| crystal | case | method | remark | result |
|---|---|---|---|---|
| SiO2(101) surface (α-cristobalite) bearing 4.9 OH/nm² as single silanols | reaction O-WCl3(OH)* + H2O → O-WCl2(OH)2* + HCl (co-reactant's ligand exchange; following O-H* + WCl5 → O-WCl4* + HCl and then O-WCl4* + H2O → O-WCl3(OH)* + HCl; the grafted W is bonded to one O and one OH of the surface), cell cross-section 1.63 nm² parallel to the surface | transition-state theory on ωB97M-V//r2SCAN+rVV10 | r2SCAN+rVV10 missed its lab check on barriers; a higher saddle may lie on the way; a lower path may exist; the products lie above the transition state | log10(rate/s⁻¹) per free site from the gas at 1 Torr, 300 °C 2.4; log10(rate/s⁻¹) per free site from the gas at 1 Torr, 400 °C 2.4; log10 k (s⁻¹) for barrier crossing from the adsorbed state, 100 °C -1.9; log10 k (s⁻¹) for barrier crossing from the adsorbed state, 200 °C 1.1; log10 k (s⁻¹) for barrier crossing from the adsorbed state, 300 °C 3.1; log10 k (s⁻¹) for barrier crossing from the adsorbed state, 400 °C 4.4 |
| Si(100)-(2×1), with one I on each dimer atom | etch step (*Si)2(*SiI)SiI + MeOH(g) → (*Si)2(*SiI)Si(OCH3) + HI(g) (MeOH replacing I), 1.18 nm² cell | transition-state theory on HSE06-D3(BJ)//r2SCAN+rVV10 with a ωB97M-V cluster correction | r2SCAN+rVV10 missed its lab check on barriers; includes the strain of a crowded layer | log10(r/s⁻¹) for barrier crossing per vacant site from the gas at 1 Torr and 25 °C -23.0; log10(r/s⁻¹) for barrier crossing per vacant site from the gas at 1 Torr and 250 °C -13.0; log10(r/s⁻¹) for barrier crossing per vacant site from the gas at 1 Torr and 600 °C -7.5; log₁₀ of the surface reaction rate constant k (s⁻¹) from the adsorbed state at 25 °C -16.9; log₁₀ of the surface reaction rate constant k (s⁻¹) from the adsorbed state at 250 °C -5.6 |
| Si3N4 (amorphous, surface NH2: 4.3 nm⁻², surface NH: 4.3 nm⁻²) | etch step (*N)2(*NH)Si(NH2) + HF(g) → (*N)(*NH)SiF(NH2) + *NH (HF breaking the Si-N back bond (to *N), with a neighbouring group of the surface as the proton's relay), at the silicon atom originally bound to nitrogen at 1.71, 1.71, 1.81 and 1.85 Å, with the 1.85 Å bond being cleaved, 1.16 nm² slab model | transition-state theory on rev-vdW-DF2//r2SCAN+rVV10 | r2SCAN+rVV10 missed its lab check on barriers; a higher saddle may lie on the way; its edge-sharing tetrahedra may be unusually reactive; one patch of a glass that a learned potential made; one site of one small amorphous model; the saddle covers only a later part of the step; the surface is metastable, as it has a lower form | log10(r/s⁻¹) for barrier crossing per vacant site from the gas at 1 Torr and 250 °C 1.3; log10(r/s⁻¹) for barrier crossing per vacant site from the gas at 1 Torr and 600 °C 1.4; common logarithm of the rate constant in s⁻¹ at 25 °C for barrier crossing from an intermediate -2.6; common logarithm of the rate constant in s⁻¹ at 250 °C for barrier crossing from an intermediate 4.1; common logarithm of the rate constant in s⁻¹ at 600 °C for barrier crossing from an intermediate 7.7 |
| hydrogen-terminated germanium (111) with one Ge-H bond per top-layer atom | etch step (*Ge)Ge(OH)3 + HF(g) → *GeH + GeF(OH)3(g) (HF breaking the last Ge-Ge back bond), computational cell spanning 1.25 nm² in the surface plane | transition-state theory on RPBE//r2SCAN+rVV10 | r2SCAN+rVV10 missed its lab check on barriers | log10(r/s⁻¹) for barrier crossing per vacant site from the gas at 1 Torr and 25 °C -25.3; log10(r/s⁻¹) for barrier crossing per vacant site from the gas at 1 Torr and 250 °C -13.7; log10(r/s⁻¹) for barrier crossing per vacant site from the gas at 1 Torr and 600 °C -7.4; log₁₀ of the surface reaction rate constant k (s⁻¹) from the adsorbed state at 25 °C -19.3; log₁₀ of the surface reaction rate constant k (s⁻¹) from the adsorbed state at 250 °C -5.7 |
| clean (001) facet of monoclinic WO3 | reaction NH3 → NH2* + H* (dissociative adsorption), cell cross-section 1.08 nm² parallel to the surface | transition-state theory on RPBE//r2SCAN+rVV10 | r2SCAN+rVV10 missed its lab check on barriers; the saddle may be that of another motion | log10(rate/s⁻¹) per free site from the gas at 1 Torr, 400 °C -9.8; log10 k (s⁻¹) for barrier crossing from the adsorbed state, 100 °C -16.0; log10 k (s⁻¹) for barrier crossing from the adsorbed state, 200 °C -9.9; log10 k (s⁻¹) for barrier crossing from the adsorbed state, 300 °C -5.8; log10 k (s⁻¹) for barrier crossing from the adsorbed state, 400 °C -3.0 |
| adsorbate-free anatase TiO2(101) | etch step F2(g) → F (on 1 O) + F (on 1 Ti) (F2 breaking its F-F bond), computational cell spanning 1.16 nm² in the surface plane | transition-state theory on RPBE//r2SCAN+rVV10 | not checked against measurements | log10(r/s⁻¹) for barrier crossing per vacant site from the gas at 1 Torr and 25 °C -0.9; log10(r/s⁻¹) for barrier crossing per vacant site from the gas at 1 Torr and 250 °C 0.7; log10(r/s⁻¹) for barrier crossing per vacant site from the gas at 1 Torr and 600 °C 1.8 |
| hydroxylated m-HfO2(-111) with 2.3 terminal and 2.3 bridging OH per nm² | reaction O-SiH3* + H2O → O-SiH2(OH)* + H2 (co-reactant's ligand exchange; following O-H* + SiH3(NiPr2) → O-SiH3* + HNiPr2; the grafted Si is bonded to two O of the surface), calculated in a cell of 1.31 square nanometers | transition-state theory on HSE06-D3(BJ)//r2SCAN+rVV10 | r2SCAN+rVV10 missed its lab check on barriers; a higher saddle may lie on the way; the barrier may be largely the molecule's release from another site | log10(r/s⁻¹) per free site from the gas at 1 Torr and 300 °C 3.3; log10(r/s⁻¹) per free site from the gas at 1 Torr and 400 °C 3.2; log10 k for the surface reaction of the adsorbed reactant (k in s⁻¹, 100 °C) -1.7; log10 k for the surface reaction of the adsorbed reactant (k in s⁻¹, 200 °C) 1.5; log10 k for the surface reaction of the adsorbed reactant (k in s⁻¹, 300 °C) 3.6; log10 k for the surface reaction of the adsorbed reactant (k in s⁻¹, 400 °C) 5.0 |